DFT results

free-standing monolayer MoSi2N4 | dielectric-dependent range-separated hybrid r2SCAN (remark: such values missed their lab check) | absolute valence band edge energy on the vacuum scale -6.03 eV
bare Ru(0001) surface, Si atom (bonded to N and 3 C) of intact adsorbed SiMe3(NEt2), coverage 0.99 per nm² | RPBE ΔSCF on r2SCAN+rVV10 geometries (remark: not checked against measurements; the hole is probably overscreened in this small cell) | core-level Si 2p3/2 binding-energy shift (relative to Si bonded to N and 3 C in gaseous SiMe3(NEt2), after adding the adsorbate-free surface's work function) 0.25 eV
orthorhombic Rh₂Si (rhodium silicide) (space group Pnma), (102) facet, outer planes as cut: Rh/Rh/Rh/Rh at depths of 0.0/0.4/0.6/0.7 Å, axes: 5.5 × 3.9 × 7.4 Å | rev-vdW-DF2 (remark: not checked against measurements) | vacuum work function 4.90 eV
gas-phase reaction SnMe4 + HF → SnMe3F + CH4 | ωB97M(2)//PBE0-D3(BJ) (remark: not checked against measurements; the barrier from the reactants' complex may be much higher) | apparent enthalpy barrier of the single step at 298 K, relative to infinitely separated reactants 90.3 kJ mol⁻¹
antipolar orthorhombic Pbca ZrO₂ with a bismuth cation fraction of 12.5% and a compensating oxygen-vacancy concentration of 3.12% of O sites, stress-free, one quasi-random Zr28Bi4O62 cell | HSE06 on r2SCAN+rVV10 geometries (remark: not checked against measurements) | calculated band gap (counting any defect levels) 3.64 eV
amorphous InGaZnO₄ (a-InGaZnO₄), O atom (bonded to 3 In and 1 Ga; 2.67 Å from the defect) at an O vacancy (charge 0; the missing O was bonded to 3 In and 1 Ga; nearest metals In at 1.8 Å, In at 2.0 Å, In at 2.2 Å, Ga at 2.4 Å and Ga at 3.3 Å) | HSE06 on r2SCAN geometries (remark: such values missed their lab check; a learned potential made the glass) | nuclear quadrupole coupling constant C_Q of ¹⁷O -2.26 MHz
SiCl₃CH₃(a) → SiCl₂CH₃(a) + Cl(a) on the Si-terminated (111) face of CoSi₂ | harmonic transition-state theory on rev-vdW-DF2 (remark: this method missed its lab check on barriers) | lg(k_fwd/s⁻¹) at 200 °C 1.5 | lg(k_fwd/s⁻¹) at 300 °C 3.3 | lg(k_fwd/s⁻¹) at 400 °C 4.6 | log10 of the reverse rate coefficient in s⁻¹ per surface site at 300 °C, for unit coverages of the reacting species -1.8 | log10 of the fraction of gas-phase collisions with the surface that lead to reaction at 300 °C -9.6
Si dangling bond with three Si back-bonds in the near-interface region of Si(001) covered by SiO₂, model 3, 0.8 Å into the Si from interface 2, total charge 0, reaction: Si• + H2 → Si-H + H | RPBE (remark: one path at one site in one model; the end was held apart, and is no minimum; the same calculation in HSE06 missed its lab check) | energy of the final state with respect to the neutral dangling bond plus free H₂ 1.77 eV
SiH3(NiPr2) adsorbed on Si0.5Ge0.5(100)-(2×1), with one H on each dimer atom, coverage 0.82 per nm², intact | r2SCAN+rVV10 (remark: one random arrangement of the alloy) | nearest nonbonded approach of adsorbate Si to surface H 2.80 Å | largest change in Si-H bond length on adsorption -0.010 Å
adsorbate-free (10-10) surface of wurtzite-type ZnO, reaction MoO2Cl* → MoO2* + Cl* (further dissociation; following MoO2Cl2 → MoO2Cl* + Cl*; the grafted Mo is bonded to two O of the surface), 1.34 nm² cell | r2SCAN+rVV10 | ZPE correction to Ea -0.01 eV | ZPE contribution to the reaction energy ΔE -0.01 eV
the reaction CH2CHCHC* → CHCHCHC* + H* on Al/Sc-terminated Al3Sc(111) | optB88-vdW//rev-vdW-DF2 (remark: not checked against measurements) | reaction energy with each species adsorbed separately -0.33 eV
the gas-phase dissociative electron attachment e⁻ + VOBr → VO⁻ + Br | PBE0-D3(BJ)//ωB97X-D3(BJ) (remark: not checked against measurements) | minimum energy thermochemically required for the reaction at 0 K 2.77 eV
C₂H₂ on hydroxylated anatase TiO₂(001) with 4.7 terminal OH per nm², coverage 0.78 per nm², intact | rev-vdW-DF2//r2SCAN+rVV10 (remark: not checked against measurements; the real surface's reconstruction is left out) | adsorption energy (negative if bound) -0.32 eV
zinc-blende gallium arsenide, vacancy–Si complex (V_As–Si_Ga), net spin 0 μB at charge +2 and 1 μB at charge +1, in a metastable form at charge +2 | DD-r2SCAN (remark: one charge is never the lowest (negative U); the pair isn't bound at some charges; one vibration describes it poorly; such barriers missed their lab check, and real ones can be far lower) | classical activation energy for hole capture at charge +1, from the CC diagram 0.05 eV
the Σ3 (11-1)/(-1-15)[1-10] asymmetric tilt grain boundary in rock-salt TaC | DFT (r2SCAN) | nearest-neighbour C–C spacing (minimum) 1.52 Å | nearest-neighbour C–Ta spacing (minimum) 2.01 Å | nearest-neighbour Ta–Ta spacing (minimum) 2.90 Å
polar orthorhombic (Pca21) HfO2 with Al on 6.25% of the cation sites and compensating vacancies on 1.56% of the O sites, (001) film at -1% biaxial strain, one quasi-random Hf30Al2O63 cell, uniform polarization reversal with oxygen crossing the cation planes, through Pbcm | DFT (LDA) (remark: the same calculation in r2SCAN+rVV10 missed its lab check; real films switch at far lower fields) | forward-switching intrinsic Ec, from the steepest gradient of the energy–polarization path 19.6 MV/cm | intrinsic switching field from the maximum slope of the energy path, backward 16.3 MV/cm